Calculated properties

[r2SCAN on HSE06 geometries] monoclinic HfO2 (#14), zirconium substitutional on hafnium next to a scandium substitutional on hafnium (Zr_{Hf}–Sc_{Hf}), charge 0, spin 1/2, about C1 symmetry, nucleus: Hf with 7 O at 2.03 to 2.21 Å, 2.14 Å from the atom with the most spin (remark: the isotropic part lacks core polarization): isotropic ¹⁷⁷Hf hyperfine coupling a = -17.9 MHz, axial ¹⁷⁷Hf hyperfine coupling b (A∥ = a + 2b) = -0.67 MHz
[HSE06] HfZrO4 (#7), lanthanum substitutional on hafnium next to a gallium substitutional on hafnium (La_{Hf}–Ga_{Hf}), polar orthorhombic phase, Hf and Zr in alternate (001) planes, charge -1, spin 1/2, about C1 symmetry, nucleus: Hf with 7 O at 2.07 to 2.19 Å, 2.13 Å from the atom with the most spin (remark: this charge is never the stable one; the isotropic part lacks core polarization): isotropic ¹⁷⁷Hf hyperfine coupling a = -11.9 MHz, axial ¹⁷⁷Hf hyperfine coupling b (A∥ = a + 2b) = -0.37 MHz
[PBEsol on HSE06 geometries] monoclinic ZrO2 (P21/c), C on O's site next to Hf on Zr's site, charge +3, spin 1/2, on the O site with 3 Zr at a mean 2.09 Å, about C1 symmetry, nucleus: Hf with 6 O at 2.03 to 2.30 Å and 1 C at 2.46 Å, part of the defect, 2.46 Å from the atom with the most spin (remark: the isotropic part lacks core polarization): isotropic ¹⁷⁷Hf hyperfine coupling a = 63.0 MHz, axial ¹⁷⁷Hf hyperfine coupling b (A∥ = a + 2b) = 6.61 MHz
[PBEsol on HSE06 geometries] HfSiO4 (I41/amd), B on Si's site next to a vacancy of O, charge +2, spin 1/2, about Cs symmetry, nucleus: Hf with 8 O at 2.10 to 2.26 Å, 4.15 Å from the atom with the most spin, mean of 2 alike (remark: the isotropic part lacks core polarization): isotropic ¹⁷⁷Hf hyperfine coupling a = -1.97 MHz, axial ¹⁷⁷Hf hyperfine coupling b (A∥ = a + 2b) = 0.12 MHz
[DD-PBE0 on HSE06 geometries] InGaZnO4 (#10), zinc antisite on the gallium site next to a hafnium substitutional on indium (Zn_{Ga}–Hf_{In}), Ga and Zn ordered in rows, charge +1, spin 1/2, on the In site with 6 O at a mean 2.19 Å, about Cs symmetry, nucleus: Hf with 7 O at 2.08 to 2.33 Å, part of the defect, 6.18 Å from the atom with the most spin (remark: the isotropic part lacks core polarization): isotropic ¹⁷⁷Hf hyperfine coupling a = -0.12 MHz, axial ¹⁷⁷Hf hyperfine coupling b (A∥ = a + 2b) = 0.02 MHz